Computed values

Task: estimate the HSE06 result for PbZrO<sub>4</sub> (space group I4<sub>1</sub>/a, tetragonal).
Answer: calculated direct band gap 2.97 eV

Q: What does r2SCAN give for Cu<sub>2</sub>PoO<sub>4</sub> (space group I4<sub>1</sub>/a, tetragonal)?
A: The calculated direct band gap is 1.09 eV.

Task: estimate the HSE06 result for A-lanthanum oxide.
Answer: calculated direct band gap 5.42 eV
As measured, La2O3 (C-form, Ia-3) has an optical gap of 5.6 eV (film, onset of strong absorption, UV absorption edge).

Task: estimate the HSE06 result for La<sub>2</sub>B<sub>4</sub>O<sub>9</sub> (space group P-1, triclinic).
Answer: calculated direct band gap 6.97 eV

Q: What does HSE06 give for tin diselenide (space group R-3m, rhombohedral)?
A: The calculated direct band gap is 1.25 eV and the calculated E<sub>g</sub> (with SOC) is 0.96 eV.
Experimentally, SnSe2 (CdI2 type, P-3m1) has a smallest direct gap of 1.62 eV (single crystal, 300 K, forbidden direct transitions, optical absorption edge). Experimentally, SnSe2 (P-3m1) has a band gap of 1.02 eV.

Task: estimate the r2SCAN result for RbAgZrSeS2 (space group P21/m).
Answer: calculated direct band gap 0.75 eV

Q: What does r2SCAN give for Hg3O(AsO4) (space group P21/c)?
A: The calculated direct band gap is 1.95 eV.

Task: estimate the HSE06 result for YZnPO (space group R-3m, rhombohedral).
Answer: calculated direct band gap 2.10 eV and calculated E<sub>g</sub> (with SOC) 2.02 eV

Task: estimate the HSE06 result for yttrium metaborate (space group Ibam, orthorhombic).
Answer: calculated direct band gap 7.18 eV, calculated E<sub>g</sub> (with SOC) 6.91 eV, theoretical density 3.69 g/cc and ΔE vs. competing phases 2 meV per atom

Q: What does HSE06 give for Mg<sub>2</sub>TiO<sub>3</sub> (space group P-6m2, hexagonal)?
A: The calculated direct band gap is 2.32 eV.

Q: What does HSE06 give for InTi8Sn7F48 (space group Cmmm)?
A: The calculated direct band gap is 1.97 eV and the calculated E<sub>g</sub> (with SOC) is 1.96 eV.

Task: estimate the HSE06+D3 result for K<sub>4</sub>Na<sub>2</sub>(O<sub>2</sub>)<sub>3</sub> (space group Pbca, orthorhombic).
Answer: calculated direct band gap 4.51 eV and theoretical density 2.57 g/cc

Q: What does r2SCAN+rVV10 give for Be2AlSbTe2 (space group P63mc)?
A: The calculated direct band gap is 1.75 eV.

Task: estimate the HSE06 result for BaHfSeS<sub>2</sub> (space group Pnma, orthorhombic).
Answer: calculated direct band gap 1.64 eV and calculated E<sub>g</sub> (with SOC) 1.56 eV

Q: What does HSE06 give for NdHfSbO<sub>6</sub> (space group P312, trigonal) (remark: 4f levels left out)?
A: The calculated direct band gap is 5.42 eV and the calculated E<sub>g</sub> (with SOC) is 5.23 eV.

Q: What does HSE06 give for ZnSe (space group P-3m1)?
A: The calculated direct band gap is 2.82 eV.
Experimentally, ZnSe (F-43m) has a band gap of 2.69 eV.

Task: estimate the r2SCANh result for zinc metagermanate ilmenite.
Answer: calculated direct band gap 4.45 eV, theoretical density 6.32 g/cc and ΔE vs. competing phases 17 meV per atom

Task: estimate the HSE06 result for CaSmAlGeO<sub>6</sub> (space group Pc, monoclinic) (remark: 4f levels left out).
Answer: calculated direct band gap 6.20 eV

Q: What does HSE06+D3 give for Al<sub>2</sub>GeSe<sub>4</sub> (space group R-3m, rhombohedral)?
A: The calculated direct band gap is 2.11 eV, the calculated E<sub>g</sub> (with SOC) is 1.56 eV, the theoretical density is 4.44 g/cc and the ΔE vs. competing phases is 103 meV per atom.

Q: What does HSE06 give for Sr3GeI2 (space group C2/m)?
A: The calculated direct band gap is 1.19 eV and the calculated E<sub>g</sub> (with SOC) is 1.03 eV.

Q: What does HSE06 give for LuUO<sub>4</sub> (space group P4/mmm, tetragonal)?
A: The calculated direct band gap is 2.51 eV.

Q: What does HSE06 give for Mg<sub>5</sub>Zn<sub>4</sub>O<sub>9</sub> (space group C2/m, monoclinic)?
A: The calculated direct band gap is 4.80 eV.

Task: estimate the HSE06 result for copper aluminum disulfide (space group Pna2<sub>1</sub>, orthorhombic).
Answer: calculated direct band gap 3.34 eV
Experiment gives CuAlS2 (I-42d) a band gap of 3.45 eV.

Q: What does HSE06 give for KGdO2 (space group R-3m)?
A: The calculated direct band gap is 5.42 eV, the calculated E<sub>g</sub> (with SOC) is 5.34 eV, the theoretical density is 5.67 g/cc and the ΔE vs. competing phases is -146 meV per atom.
As measured, it has a density of 5.65 g/cm³ (α-NaFeO2 type, powder, directly measured, not X-ray density).

Task: estimate the HSE06 result for Be<sub>4</sub>PTe<sub>2</sub>I (space group I-42m, tetragonal).
Answer: calculated direct band gap 2.48 eV and calculated E<sub>g</sub> (with SOC) 2.08 eV

Q: What does HSE06 give for Ca<sub>2</sub>CuGa<sub>2</sub>As<sub>3</sub> (space group P-6m2, hexagonal)?
A: The calculated direct band gap is 0.64 eV.

Task: estimate the HSE06 result for LiSi<sub>4</sub>Te (space group P-3m1, trigonal).
Answer: calculated direct band gap 0.40 eV

Q: What does HSE06 give for cinnabar-type mercury telluride?
A: The calculated direct band gap is 1.10 eV.
Experiment gives HgTe (zincblende, F-43m) a band gap of 0.0 eV (298 K, zero-gap, direct).

Q: What does HSE06 give for sodium chromate (space group Fddd, orthorhombic)?
A: The calculated direct band gap is 4.12 eV.

Task: estimate the HSE06 result for CsLaTa<sub>2</sub>O<sub>7</sub> (space group Pmc2<sub>1</sub>, orthorhombic).
Answer: calculated direct band gap 4.18 eV and calculated E<sub>g</sub> (with SOC) 4.18 eV

Q: What does HSE06 give for RbBaZrNbO<sub>6</sub> (space group P4/nmm, tetragonal)?
A: The calculated direct band gap is 3.74 eV.

Task: estimate the HSE06 result for RbGa3F8 (space group P-1).
Answer: calculated direct band gap 6.76 eV and calculated E<sub>g</sub> (with SOC) 6.69 eV